RbNa2TaSe4 (space group I-42m) by vdW-DF3-opt2 → calculated lowest direct bandgap 2.008 eV
Ba₂SrAs₂ (space group P3̄m1) by PBEsol (remark: doubtful: the gap is so narrow that the bands may be inverted) → electron band mass 0.37 m₀
L12 VIr₃, ε = +3% along [001], all other strain components zero by HSE06 → frequency of the lowest Γ-point optical mode (negative values denote imaginary frequencies) 56.45 cm-1
akimotoite (magnesium metasilicate) (space group R3̄), +6.75% shear deformation between [112̄0] and [0001] by HSE06+BSE → index of refraction n at a wavelength of 589 nm accounting for electron-hole attraction 1.790; vs measured: unstrained MgSiO3 (enstatite): refractive index = 1.65 (approximate average index)